The reaction ZrCp(NMe2)3 → C11H22N3Zr* + H* (by C-H scission; ZrCp(NMe2)3 = (cyclopentadienyl)tris(dimethylamido)zirconium) at a full inhibitor layer of aniline (bound by aniline → C6H6N* + ½ H2; 2.0 per nm²) on bare (110) face of tungsten (1.48 nm² cell) was studied in r2SCAN+rVV10, where its q_B(reacting W, TS) from Bader charge analysis equals 0.23 e, its q_B(reacting C, TS) from Bader charge analysis equals -0.33 e and its q_B(reacting H, TS) from Bader charge analysis equals -0.10 e.